cubic V₁₅Ru in Pm-3m, No. 221
functional: r2SCAN
unscreened plasma energy of free electrons: 6.36 eV
lowest plasmon: 10.52 eV
sunlight absorbed by an opaque piece: 37 %
daylight through a 10 nm film: 18 %
mean interband ε2 from 800 to 2500 nm: 25

Ca3Pt7Cu2 in R-3m
functional: r2SCAN
unscreened plasma energy of free electrons: 3.43 eV
least unscreened plasma energy over polarisations: 2.60 eV
plasmonic quality −ε1/ε2 at 633 nm: 0.36
sunlight absorbed by an opaque piece: 38 %
daylight through a 10 nm film: 23 %
width of hyperbolic range: 0.00 eV

rhombohedral La₂Pd₆P in R-3m, No. 166
functional: r2SCAN
unscreened plasma energy of free electrons: 3.54 eV
least unscreened plasma energy over polarisations: 3.20 eV
lowest plasmon: 11.05 eV
sunlight absorbed by an opaque piece: 49 %
daylight through a 10 nm film: 28 %
width of hyperbolic range: 0.00 eV

tetragonal Mg₂Pd₂Pt₄B in I4/mmm, No. 139
functional: r2SCAN
unscreened plasma energy of free electrons: 3.96 eV
least unscreened plasma energy over polarisations: 3.70 eV
lowest plasmon: 22.51 eV
plasmonic quality −ε1/ε2 at 633 nm: 0.41
sunlight absorbed by an opaque piece: 38 %
daylight through a 10 nm film: 21 %

tetragonal LaBi₃ in I4/mmm, No. 139
functional: r²SCAN+rVV10
unscreened plasma energy of free electrons: 6.29 eV
least unscreened plasma energy over polarisations: 5.28 eV
lowest plasmon: 13.03 eV
plasmonic quality −ε1/ε2 at 633 nm: 0.64
sunlight absorbed by an opaque piece: 30 %
daylight through a 10 nm film: 26 %

Ca3Ni4In7 in C2/m
functional: r2SCAN
unscreened plasma energy of free electrons: 3.68 eV
least unscreened plasma energy over polarisations: 2.94 eV
lowest plasmon: 11.80 eV
plasmonic quality −ε1/ε2 at 633 nm: 0.49
sunlight absorbed by an opaque piece: 35 %
daylight through a 10 nm film: 27 %

VRh5 in Cmmm
functional: r2SCAN
unscreened plasma energy of free electrons: 5.59 eV
least unscreened plasma energy over polarisations: 4.71 eV
lowest plasmon: 9.28 eV
plasmonic quality −ε1/ε2 at 633 nm: 0.60
sunlight absorbed by an opaque piece: 22 %
daylight through a 10 nm film: 7 %

CsCl-type LaIn in Pm-3m, No. 221
functional: r2SCAN
unscreened plasma energy of free electrons: 3.19 eV
lowest plasmon: 10.16 eV
plasmonic quality −ε1/ε2 at 633 nm: 0.09
sunlight absorbed by an opaque piece: 38 %
daylight through a 10 nm film: 21 %
mean interband ε2 from 800 to 2500 nm: 39

CaPdAgAu in I-4m2
functional: r2SCAN
unscreened plasma energy of free electrons: 5.50 eV
least unscreened plasma energy over polarisations: 5.39 eV
lowest plasmon: 9.08 eV
plasmonic quality −ε1/ε2 at 633 nm: 0.56
sunlight absorbed by an opaque piece: 39 %
daylight through a 10 nm film: 40 %

AgMgSe2 in P4/mmm
functional: r2SCAN
unscreened plasma energy of free electrons: 4.83 eV
lowest plasmon: 2.45 eV
width of clear window above plasmon: 0.00 eV
plasmonic quality −ε1/ε2 at 633 nm: 0.26
sunlight absorbed by an opaque piece: 47 %
daylight through a 10 nm film: 75 %

hexagonal Ta₂Cr₃Si in P6₃/mmc, No. 194
functional: r2SCAN
unscreened plasma energy of free electrons: 2.59 eV
lowest plasmon: 22.04 eV
sunlight absorbed by an opaque piece: 39 %
daylight through a 10 nm film: 14 %
width of hyperbolic range: 0.00 eV
mean interband ε2 from 800 to 2500 nm: 50

orthorhombic Ba₃Cu₉Zn₂ in Immm, No. 71
functional: r2SCAN
unscreened plasma energy of free electrons: 3.61 eV
least unscreened plasma energy over polarisations: 2.34 eV
lowest plasmon: 9.31 eV
plasmonic quality −ε1/ε2 at 633 nm: 0.79
sunlight absorbed by an opaque piece: 36 %
daylight through a 10 nm film: 38 %

Sc7Pd2TeSe in Imm2
functional: r2SCAN
unscreened plasma energy of free electrons: 2.05 eV
least unscreened plasma energy over polarisations: 0.84 eV
lowest plasmon: 14.49 eV
plasmonic quality −ε1/ε2 at 633 nm: 0.10
sunlight absorbed by an opaque piece: 50 %
daylight through a 10 nm film: 42 %

orthorhombic Ca₂Au₃In₄ in Pnma, No. 62
functional: r2SCAN
unscreened plasma energy of free electrons: 3.41 eV
least unscreened plasma energy over polarisations: 2.94 eV
lowest plasmon: 10.99 eV
plasmonic quality −ε1/ε2 at 633 nm: 0.25
sunlight absorbed by an opaque piece: 35 %
daylight through a 10 nm film: 21 %

orthorhombic Y₂ZrIr₂In₃ in Amm2, No. 38
functional: r2SCAN
unscreened plasma energy of free electrons: 3.65 eV
least unscreened plasma energy over polarisations: 2.79 eV
lowest plasmon: 14.01 eV
plasmonic quality −ε1/ε2 at 633 nm: 0.09
sunlight absorbed by an opaque piece: 38 %
daylight through a 10 nm film: 24 %

tetragonal Ni₁₂InSb₃ in P4/mmm, No. 123
functional: r2SCAN
unscreened plasma energy of free electrons: 2.74 eV
least unscreened plasma energy over polarisations: 2.23 eV
lowest plasmon: 16.54 eV
plasmonic quality −ε1/ε2 at 633 nm: 0.60
sunlight absorbed by an opaque piece: 38 %
daylight through a 10 nm film: 28 %